{"compound": "Ta3N5", "space_group": "Cmcm", "system": "In on Ta's site, on the 8f site with 6 N neighbours at a mean 2.09 Å", "method": "HSE06", "remark": "this charge state isn't settled", "r_min(In–N), charge state q = +4 [Å]": 2.03, "off-center displacement of In (charge state +4) [Å]": 0.24, "r_min(In–N), charge state q = -2 [Å]": 2.08, "off-center displacement of In (charge state -2) [Å]": 0.10}
{"compound": "ScAl₇N₈", "space_group": "Cm, no. 8", "system": "In at the Al position (In_{Al}), chemically ordered alloy, 2a site, 4 N neighbors, mean bond length 1.91 Å", "method": "r²SCAN", "remark": "this charge state isn't settled", "r_min(In–N), charge state q = +1 [Å]": 2.09, "off-center displacement of In (charge state +1) [Å]": 0.06}